Computed values

According to r2SCAN, interstitial Ir in monoclinic HfO2 (P21/c) (net spin 1 μB at charge 0 and 0 μB at charge -1, in a metastable form at charge 0) (remark: one charge is never the lowest (negative U)) has a mass-weighted lattice relaxation ΔQ between the 0 and -1 charge states of 2.74 amu^½ Å and a max. atomic displacement, 0/-1 of 0.15 Å.
At the HISS level, Se on a lattice site in Si (silicon) (overall spin moment 0 μB when the defect charge is +2, 1 μB when it is +1) shows a mass-weighted lattice relaxation ΔQ between the +2 and +1 charge states of 0.41 amu^½ Å and a max. atomic displacement, +2/+1 of 0.02 Å.
At the r2SCAN level, Pt on Si's site in α-quartz SiO2 (P3221) (net spin 2 μB at charge 0 and 1 μB at charge -1) shows a mass-weighted lattice relaxation ΔQ between the 0 and -1 charge states of 5.61 amu^½ Å and a max. atomic displacement, 0/-1 of 0.79 Å.
At the HISS level, As on N's site next to a vacancy of Ga in wurtzite GaN (P63mc) (net spin 1 μB at charge -2 and 0 μB at charge -3) shows a mass-weighted lattice relaxation ΔQ between the -2 and -3 charge states of 1.90 amu^½ Å and a max. atomic displacement, -2/-3 of 0.17 Å.
At the DD-r²SCAN level, a Rh atom occupying a Si lattice site in beta-silicon nitride (P63/m, No. 176) (overall spin moment 0 μB when the defect charge is -3, 1 μB when it is -4) (remark: one charge is never the lowest (negative U); the spin is unsure; an unsure charge correction) shows a mass-weighted lattice relaxation ΔQ between the -3 and -4 charge states of 3.00 amu^½ Å and a max. atomic displacement, -3/-4 of 0.25 Å.